Calculations on PbSSeSn (space group P3m1, No. 156) with rev-vdW-DF2 yield a calculated minimum direct band gap of 0.669 eV. With PBE0, we obtain for 2H-silicon carbide (space group P6_3mc, No. 186) (hexagonal wurtzite as starting point) a calculated minimum direct band gap of 5.825 eV. In the lab, SiC (cubic, F-43m) shows a smallest direct gap of 6.0 eV (300 K). With GGA-PBEsol, we obtain for CGe3Si3Sn (space group Cm, No. 8) (remark: doubtful: the gap is so narrow that the bands may be crossed or inverted) a calculated minimum direct band gap of 0.213 eV. With WC, we obtain for zirconium germanate (space group Cmmm, No. 65) a calculated minimum direct band gap of 1.220 eV. Calculations on AsGaInP (space group P3m1, No. 156) (under biaxial strain of +1% in the (11-20) plane) with PBE0@PBE yield a calculated minimum direct band gap of 1.597 eV. With DFT-LDA, we obtain for Cd2Zn3S3Se2 (space group R3m) a calculated minimum direct band gap of 1.041 eV. Calculations on Al3GaMgO8Zn (space group R3m, No. 160) (under biaxial strain of +1.6% in the (0001) plane) with GGA-PBEsol yield a calculated minimum direct band gap of 3.717 eV. Calculations on gallium oxide (space group R-3c, No. 167) (in the Al2O3 lattice) with r2SCAN meta-GGA yield a calculated minimum direct band gap of 5.295 eV. Experiment gives unstrained Ga2O3 (α (corundum), R-3c) a smallest direct gap of 5.3 eV.